DFT results

monoclinic C6H2F4 (tetrafluorobenzene) (#14) by BSE on r2SCAN → C K-edge linear dichroism 14.80 Mb, Bethe-Salpeter exciton binding energy Eb of the first C 1s absorption peak 4.3 eV